At the RPBE//rev-vdW-DF2 level, MoCl5* dissociation into MoCl4* and Cl* on the Si-terminated (112) surface of tetragonal MoSi2 with 7.3 preadsorbed H atoms per nm² (1.24 nm² cell) (remark: the layer rearranges into a higher form than its reference, and a lower one may exist; it may split as it lands; the surface itself rearranges) shows an activation energy (E_a) relative to the adsorbed reactant state of 0.64 eV.
According to B2GP-PLYP-D3(BJ)//ωB97X-D3(BJ), the gas-phase dissociation BiMe3 → BiMe2 + CH3 (remark: not checked against measurements) has a bond cleavage energy at 0 K of 2.11 eV.
At the rev-vdW-DF2//r2SCAN+rVV10 level, bis(ethylcyclopentadienyl)ruthenium adsorbed on a full inhibitor layer of thiophene (bound by thiophene → C4H4S*; 2.5 per nm²), less one molecule per cell, on bare Ru(0001) surface (1.57 nm² cell) (remark: not checked against measurements) shows a molecular E_ads, negative for exothermic adsorption of -1.02 eV.
At the ωB97M-V/C-PCM//B3LYP-D4 level, Si-H scission by OH⁻ (aq., Si(GeH3)F2-H cluster for SiGe) (3 further explicit waters, etchant at 1 mol/L, associative path) (remark: this method missed its lab check; no saddle was found, so a constrained structure stands in for it) shows a Gibbs free energy of the first transition state (Si-O bond formation and H transfer) relative to the separated reactants at 25 °C of 36.7 kJ/mol.
At the rev-vdW-DF2 level, SiBrI3(ads) → SiI3(ads) + Br(ads) on Si-terminated C54-phase TiSi2(111) (remark: this method missed its lab check; only an estimate, as no saddle converged) shows an activation energy (E_a) relative to the adsorbed reactant state of 0.22 eV and an apparent activation energy relative to the gas-phase reactant of -0.53 eV.
At the HSE06 ΔSCF level, a Si atom (bonded to 1 H at 1.50 Å, 1 N at 1.75 Å and 2 Si at 2.33 to 2.35 Å; bonded to the added H; 1.3 Å into the Si from the interface) at a regular Si-Si bond with added H (charge -1; 1.2 Å into the Si from the interface) in a stack of nitrogen-containing SiO2 on the (001) surface of silicon (remark: atoms' shifts narrowly missed their lab check; one small model of the interface; atoms move off their sites; the frozen core made Si's shifts 12% too large in test molecules) shows a Si 2p core-level shift (CLS) referenced to the same atom in the defect-free cell of -0.47 eV.
At the DFT (PBEsol) level, Sr-doped anatase TiO2 with 1 Sr substituting for Ti and 1 oxygen vacancy per 8 formula units (lowest arrangement found, stress-free, space group P1) (remark: not checked against measurements; the anatase cell is probably only metastable; the anatase cell is partly reconstructed) shows a softest optical mode frequency at Γ (23 atoms per cell, LO-TO splitting not included) of 68 1/cm and a maximum optical phonon frequency at Γ (23-atom cell, LO–TO splitting neglected) of 892 1/cm.
According to ωB97M-V//ωB97X-D3(BJ), the gas-phase electron-impact dissociative ionization e + TiF2 → TiF⁺ + F + 2e (remark: not checked against measurements) has a thermodynamic energy threshold E_thr at 0 K of 13.21 eV.
According to rev-vdW-DF2, the reaction cyclo[CH2CHCHCHCHCH]* → C6H6* + H* on Al-terminated γ-TiAl(110) has a C–H distance in the transition state, breaking bond of 1.39 Å, a magnitude of the imaginary vibrational wavenumber at the saddle point, slab kept rigid of 986 1/cm, a Bader charge on the adsorbate in the transition state (net) of -0.83 e and a ΔE_ZPE‡ for the forward reaction of -0.16 eV.
According to LAK on r2SCAN geometries, a Zn atom (bonded to 4 O; 3.87 Å from the defect) at an O vacancy holding two H (charge +2; as one H on metal and a hydroxyl; the missing O was bonded to 1 Ga and 3 Zn; nearest metals Ga at 1.7 Å, Zn at 2.0 Å, Zn at 2.1 Å, Zn at 2.4 Å and Ga at 3.3 Å) in amorphous mixed oxide of indium, gallium and zinc in the atomic proportions 1:3:6 (remark: such values missed their lab check; a learned potential made the glass; includes a lasting rearrangement of the glass) has a ⁶⁷Zn NQCC (C_Q) of -26.1 MHz.
At the rev-vdW-DF2 level, (bis(trimethylsilyl)amido)diethylindium adsorbed on bare Cu(111) (coverage 0.67 per nm², intact) (remark: the same calculation in r2SCAN+rVV10 missed its lab check) shows an adsorption energy E_ads (negative = exothermic) of -1.30 eV.
According to ωB97M(2)//PBE0-D3(BJ), the gas-phase reaction P(NMe2)2 → P(NMe2) + NMe2 (remark: not checked against measurements) has a BDE at 298 K of 269.5 kJ/mol.
According to PBE0-D3(BJ)//ωB97X-D3(BJ), gaseous Ti(allyl)Cl3 (name: (allyl)trichlorotitanium) (remark: not checked against measurements) has a vertical ionization energy of 9.05 eV, an adiabatic ionization energy (AIE) including structural rearrangement of the cation of 8.59 eV, a vertical EA of 2.01 eV, an EA_adiab of 2.45 eV and a vertical detachment energy (VDE) of the anion of 2.78 eV.
At the rev-vdW-DF2//r2SCAN+rVV10 level, bis(cyclopentadienyl)dihydridomolybdenum adsorbed on a full inhibitor layer of aniline (bound by aniline → C6H6N* + ½ H2; 2.0 per nm²) on bare W(110) surface (1.48 nm² cell) (remark: not checked against measurements) shows a molecular E_ads, negative for exothermic adsorption of -1.09 eV.
According to HSE06 hybrid DFT, interstitial Co in wurtzite GaN [P63mc] (in the lowest form on its migration path) (remark: not checked against measurements) has a relaxation volume of the defect with charge +2, electron chemical potential at the VBM of 11.4 Å3 and a relaxation volume at charge +2, Fermi level at the bottom of the conduction band of 23.6 Å3.
According to PBEsol ΔSCF on r2SCAN+rVV10 geometries, a C atom (in C8H25N4Zr; bonded to 3 H and N; one of 8 alike) of reacted Zr(NMe2)4 (turned into C8H25N4Zr (with H from the slab, on O)) on Si(100)-(2×1) slab with one OH at the same end of every dimer in a row and one H at the opposite end (coverage 0.85 per nm²) (remark: its lab check passed, but had no case like this; other products may be lower) has a C 1s core ionization energy (relative to the vacuum level of the surface with no adsorbate, calibrated using one experimental peak) of 290.08 eV.